amorphous In-Ga-Zn oxide (In:Ga:Zn = 2:3:1), O atom (bonded to 1 In and 2 Ga; 3.11 Å from the defect) at an O vacancy (charge +2; the missing O was bonded to 2 In, 1 Ga and 1 Zn; nearest metals In at 2.3 Å, In at 2.6 Å, Zn at 2.7 Å, Ga at 2.7 Å and In at 3.4 Å); DFT (r2SCAN) (remark: not checked against measurements; a learned potential made the glass; without the cell's charged background, about 0.2 eV higher per unit of positive charge; with the core hole its sign may differ); initial-state O 1s core-level shift (CLS) from the mean O binding energy in the defect-free film 0.30 eV; initial-state contribution to the O 1s binding energy shift, referenced to the same atom with no defect present -0.27 eV
β-gallium sesquioxide, Ga self-interstitial paired with a Mg-for-Ga substitution (Ga_i–Mg_Ga), q = 0, 6-fold coordinated Ga site, host Ga–O bond lengths 1.94–2.08 Å; DFT (r2SCAN) (remark: such values missed their lab check); initial-state O 1s core-level binding energy shift relative to the pristine crystal for an atom 1.6 Å from the defect center 0.57 eV; initial-state O 1s core-level binding energy shift relative to the pristine crystal for an atom 1.7 Å from the defect center 0.57 eV; initial-state O 1s core-level binding energy shift relative to the pristine crystal for an atom 2.0 Å from the defect center -0.73 eV; initial-state ΔEB(O 1s), defective minus perfect crystal, for a single atom 2.7 Å from the defect centre (lower signed value of 2 site types there) -0.67 eV; O 1s BE(defective) − BE(pristine), initial state only, 2-atom mean for the higher-valued of 2 kinds of site at 2.7 Å from the defect centre -0.29 eV; initial-state O 1s core-level binding energy shift relative to the pristine crystal for an atom 3.0 Å from the defect center -0.44 eV
4H-SiC (P63mc), P on Si's site next to vanadium (V, which isn't a vacancy) on Si's site, 4H polytype, charge +1, spin 1/2, on the quasi-cubic site of Si and the quasi-cubic site of Si, about C1 symmetry, nucleus: Si with 4 C at 1.87 to 1.89 Å, 3.15 Å from the atom with the most spin; r²SCAN on HSE06 geometries (remark: the isotropic part lacks core polarization); ²⁹Si a_iso -33.2 MHz; ²⁹Si anisotropic HFCC A_aniso (A∥ = A_iso + 2A_aniso) -1.94 MHz
hafnium(IV) oxide (HfO2), struck Hf lattice atom, monoclinic baddeleyite, a < b < c, β = 99°, bonded to 7 O, 192-atom supercell at 0 K, recoil along [-1 0.71 -0.52], 22° from pointing at a bonded neighbour, impact parameter 0.8 Å to the O atom 4.9 Å ahead, single trajectory at 32.6 eV recoil energy; r²SCAN molecular dynamics; instantaneous KE of the primary recoil (t = 8.68 fs) 29.26 eV; instantaneous KE of the primary recoil (t = 12.51 fs) 25.43 eV; instantaneous KE of the primary recoil (t = 18.47 fs) 18.95 eV; instantaneous KE of the primary recoil (t = 28.38 fs) 12.61 eV; instantaneous KE of the primary recoil (t = 41.76 fs) 7.43 eV; instantaneous KE of the primary recoil (t = 62.6 fs) 3.39 eV
a-Al2O3 with 7.2 F/nm², ligand transfer F* + GaCl3 → Cl* + GaFCl2, which hands Cl to a top Al atom (originally bonded to 2 O and 2 F), cell area 1.11 nm²; transition-state theory on r²SCAN+rVV10 (remark: this method missed its lab check on barriers; a higher saddle may lie on the way; a lower path may exist; one patch of a glass that a learned potential made; the products lie above the transition state; the surface is metastable, as it has a lower form); log10 r (r in s⁻¹ per free site) from the gas phase at 1 Torr, 350 °C 3.7; lg(k/s⁻¹) at 150 °C, reactant already adsorbed 0.0; lg(k/s⁻¹) at 250 °C, reactant already adsorbed 2.4; lg(k/s⁻¹) at 350 °C, reactant already adsorbed 4.1
α-quartz silicon(IV) oxide (P3221, no. 154), H in an interstitial position paired with a P-for-Si substitution (H_i–P_Si), spin magnetic moments of 1 and 0 μB in charge states -1 and -2, respectively, metastable in charge state -1; DD-r²SCAN (remark: one charge is never the lowest (negative U); the pair isn't bound at some charges; such values missed their lab check); FWHM at 0 K of the luminescence from electron capture by a centre of charge -1 0.69 eV; free-to-bound emission linewidth at 0 K (hole capture in charge state -2) 0.66 eV
interstitial H in amorphous In-Ga-Zn oxide (In:Ga:Zn = 10:1:1), mean over sites; HSE06 (relaxed in HSE06) (remark: a learned potential made the glass; not checked against measurements; some of its traps are shallow in r2SCAN, and may ionise in a larger cell); energy of a hydroxyl group with two neighbouring trapped electrons, referenced to the hydride (net charge -1) -0.34 eV
a-GaZnO (Ga:Zn = 2:1), O atom (bonded to 2 Ga and 2 Zn; 3.96 Å from the defect) at interstitial H (charge -1; as a hydroxyl; nearest metals Ga at 2.4 Å, Ga at 2.4 Å, Ga at 2.6 Å, Ga at 2.9 Å and Ga at 3.0 Å); HSE06 on r²SCAN geometries (remark: such values missed their lab check; a learned potential made the glass; metals trap two of the electrons; includes a lasting rearrangement of the glass; the sign means little, as η is near 1); ¹⁷O NMR quadrupolar coupling parameter C_Q -2.79 MHz
reaction SiH3Cl* → SiH3* + Cl* on Ni/Si-terminated NiSi(111) precovered with 6.9 Cl per nm², A = 1.16 nm²; harmonic transition-state theory on r²SCAN+rVV10//rev-vdW-DF2 (remark: the same calculation in rev-vdW-DF2 missed its lab check on clean surfaces' barriers; the layer rearranges into a higher form than its reference, and a lower one may exist; the surface itself rearranges; DFT didn't follow the whole path); log10 of the reverse rate constant in s⁻¹ at 300 °C, per site at unit coverages -2.1
chlorine substituted for silicon at the (114)[1-10] symmetrical tilt grain boundary in C11b-structured MoSi2, areal solute density 1/0.81 nm⁻²; DFT (r2SCAN) (remark: not checked against measurements; the fracture surfaces are metastable; the host has moments that may be an artifact); Rice-Wang ΔW_sep per solute, no solute migration to a better surface site after cleavage (< 0 embrittling) -3.76 eV; W_sep(segregated) − W_sep(clean), as-cleaved solute position -0.74 J/m²; FS segregation energy of the solute from a substitutional site in bulk MoSi2, solute remaining at the site exposed by cleavage (negative = bound) -5.85 eV
bare cubic TaN(100), distorted, C atom (bonded to N and 3 C; one of 2 alike) of intact adsorbed W(NtBu)2(NMe2)2, coverage 0.65 per nm²; RPBE ΔSCF on r²SCAN+rVV10 geometries (remark: not checked against measurements; the thin slab distorts; the surface is metastable, as it has a lower form; the slab is probably too thin, so it may be 0.4 eV off; at best metastable, as a reacted form is lower; a bond of the surface opens; the hole is probably overscreened in this small cell; a charge-transfer final state, so the main line may lie higher); core-level C 1s binding-energy shift (relative to C bonded to N and 3 C in gaseous W(NtBu)2(NMe2)2, after adding the adsorbate-free surface's work function) -0.91 eV
SiI2CH2CHCH2(a) → CH2CHCH2(a) + SiI2(a), CoSi2(110), Co/Si termination; RPBE//rev-vdW-DF2 (remark: no saddle, and the path may rise further); E_max(proposed path) − E(adsorbed reactant) 0.87 eV